Compound, System, Method, Remark, Activation energy from the adsorbed state [eV]
clean TiN(100), "reaction RuO4 → RuO4* (between the inhibitors) at a full inhibitor layer of acetylacetone (enol) (bound by Hacac → C5H7O2* + ½ H2; 3.4 per nm²), in-plane cell area 1.78 nm²", rev-vdW-DF2//r2SCAN+rVV10, "not checked against measurements; its electronic state is in doubt; the adsorbed precursor is ionized, so this holds only at about one per cell; the top may be a constrained point on the way into the layer", 1.09